Computed values

[PBE+D3(BJ)] W3ReS2Se6 [No. 6], (001) biaxial strain, ε_∥ = +1.5%, ε_⊥ = 0: electronic DOS in a window of about ±0.4 eV centered on the Fermi energy = 0.218 states/eV per atom, energy relative to the unstrained structure = 5.240 meV/atom, average of the two in-plane principal stresses (tension taken as positive) = 3.118 GPa
[PET-MAD-S 1.6 (machine-learned potential)] Zr4Ta3N7 [C2/m]: bulk modulus K = 230 GPa
[PET-MAD-S 1.6 (machine-learned potential)] HfMo2N3 [No. 8]: arithmetic mean of the Voigt and Reuss shear moduli = 151.1 GPa, Hill Young's modulus E_H = 381.8 GPa, energy relative to the C2/m ordering with 33% unlike pairs = -18.52 meV/atom, Poisson's ratio (Hill) = 0.264, aggregate compressional wave velocity V_P = 6.648 km s⁻¹, transverse sound velocity v_t of the polycrystalline aggregate = 3.768 km s⁻¹
[DFT (LDA)] Ge3Hf3N8 [No. 6]: mean atomic volume = 13.9 Å3/atom